Computed values

1. clean Mo(110), ordered monolayer of the carboxylic acid C12H22O2 (R-COOH → RCOO* + ½ H2, R = undec-10-enyl), 3.58 molecules per square nanometre, with 1 in the computational cell: rev-vdW-DF2 (remark: this kind of calculation missed its lab check; such changes were mostly too negative; a carboxylate has bent over, and binds through its carbon too) work function shift ΔΦ on coating -0.60 eV
2. clean Ta(110), ordered monolayer of the amine C4H11N (R-NH2 → RNH2*, R = butyl), 3.72 molecules per square nanometre, with 2 in the computational cell: rev-vdW-DF2 (remark: this kind of calculation missed its lab check; such changes were mostly too negative) work function shift ΔΦ on coating -2.59 eV
3. clean Cu(100), ordered monolayer of the alcohol C4H10O (R-OH → RO* + ½ H2, R = butyl), 3.94 molecules per square nanometre, with 1 in the computational cell: rev-vdW-DF2 (remark: this kind of calculation missed its lab check; such changes were mostly too negative) work function shift ΔΦ on coating -1.33 eV
4. bare CoSi2(111), ending in a Si-Co-Si trilayer, ordered monolayer of the amine C6H7N (R-NH2 → RNH2*, R = phenyl), 3.28 molecules per square nanometre, with 2 in the computational cell: BEEF-vdW on rev-vdW-DF2 geometries (remark: this kind of calculation missed its lab check; such changes were mostly too negative; not every molecule is bonded to the surface) work function shift ΔΦ on coating -1.60 eV
5. rutile SnO2, clean (110) surface, ordered monolayer of the thiol C11H22S (R-SH → RS* + H*, R = undec-10-enyl, H* on a surface anion), 3.11 molecules per square nanometre, with 2 in the computational cell: r2SCAN+rVV10 on rev-vdW-DF2 geometries (remark: this kind of calculation missed its lab check; sensitive to the slab's thickness; such changes were mostly too negative) work function change upon coating (vacuum level shift, no band bending) -1.20 eV
6. bare AlN(10-10), ordered monolayer of the carboxylic acid C13H26O2 (R-COOH → RCOO* + H*, R = dodecyl, H* on a surface anion), 2.59 molecules per nm², 2 per cell: optB88-vdW on rev-vdW-DF2 geometries (remark: this kind of calculation missed its lab check; such changes were mostly too negative) work function change upon coating (vacuum level shift, no band bending) -1.49 eV
7. TiO2(101) (anatase, clean surface), ordered monolayer of the phosphonic acid C11H26NO3P (R-PO(OH)2 → RPO3H* + H*, R = 11-aminoundecyl, H* on a surface anion), 5.17 molecules per square nanometre, with 2 in the computational cell: BEEF-vdW on rev-vdW-DF2 geometries (remark: this kind of calculation missed its lab check; such changes were mostly too negative; protons moved, so the layer isn't quite the equation's product) work function change upon coating (vacuum level shift, no band bending) -1.76 eV
8. clean Pt(111), ordered monolayer of the alcohol C4H10O (R-OH → RO* + ½ H2, R = butyl), 5 molecules per square nanometre, with 1 in the computational cell: rev-vdW-DF2 (remark: this kind of calculation missed its lab check; such changes were mostly too negative) work function shift ΔΦ on coating -1.31 eV
9. bare ZrN(100), ordered monolayer of the phosphonic acid C8H19O3P (R-PO(OH)2 → RPO3H* + ½ H2, R = octyl), 3.82 molecules per nm², 2 per cell: optB88-vdW on rev-vdW-DF2 geometries (remark: this kind of calculation missed its lab check; such changes were mostly too negative; noisy by about 0.05 eV) work function shift ΔΦ on coating 0.30 eV
10. clean Al(111), ordered monolayer of the sulfonic acid C6H6O3S (R-SO3H → RSO3* + ½ H2, R = phenyl), 4.84 molecules per square nanometre, with 2 in the computational cell: rev-vdW-DF2 (remark: this kind of calculation missed its lab check; such changes were mostly too negative; a thicker slab binds a little more weakly) work function shift ΔΦ on coating -2.00 eV
11. H/Ge(111) (1 ML, on-top sites), ordered monolayer of the alkyne C14H26 (Ge-H* + R-C≡CH → Ge-CH=CHR*, R = dodecyl), 3.61 molecules per square nanometre, with 1 in the computational cell: optB88-vdW on rev-vdW-DF2 geometries (remark: this kind of calculation missed its lab check; such changes were mostly too negative) work function change upon coating (vacuum level shift, no band bending) -0.87 eV
12. hexagonal 4H-SiC(0001) with one OH per top-layer Si, ordered monolayer of the aminosilane C16H37NSi (O-H* + R-SiMe2(NMe2) → O-SiMe2R* + HNMe2, R = dodecyl), 2.44 molecules per square nanometre, with 1 in the computational cell: optB88-vdW on rev-vdW-DF2 geometries (remark: this kind of calculation missed its lab check; on the hexagonally stacked one of this polytype's two terraces; such changes were mostly too negative; the uncoated slab has two close forms, which differ in work function) work function change upon coating (vacuum level shift, no band bending) -0.19 eV
13. clean Ru(10-10), ordered monolayer of the phosphonic acid C8H19O3P (R-PO(OH)2 → RPO3H* + ½ H2, R = octyl), 4.36 molecules per square nanometre, with 1 in the computational cell: r2SCAN+rVV10 on rev-vdW-DF2 geometries (remark: this kind of calculation missed its lab check; such changes were mostly too negative) work function shift ΔΦ on coating -1.49 eV
14. clean Rh(111), ordered monolayer of the phosphonic acid C6H6F9O3P (R-PO(OH)2 → RPO3H* + ½ H2, R = 1H,1H,2H,2H-perfluorohexyl), 2.68 molecules per square nanometre, with 1 in the computational cell: rev-vdW-DF2 (remark: this kind of calculation missed its lab check; such changes were mostly too negative) work function shift ΔΦ on coating -0.09 eV
15. clean W(110), ordered monolayer of the phosphonic acid C7H9O3P (R-PO(OH)2 → RPO3H* + ½ H2, R = benzyl), 3.54 molecules per square nanometre, with 1 in the computational cell: r2SCAN+rVV10 on rev-vdW-DF2 geometries (remark: this kind of calculation missed its lab check; such changes were mostly too negative) work function shift ΔΦ on coating -2.70 eV
16. bare WC(0001), ending in W, ordered monolayer of the amine C12H27N (R-NH2 → RNH2*, R = dodecyl), 4.55 molecules per square nanometre, with 1 in the computational cell: BEEF-vdW on rev-vdW-DF2 geometries (remark: this kind of calculation missed its lab check; such changes were mostly too negative) work function shift ΔΦ on coating -2.76 eV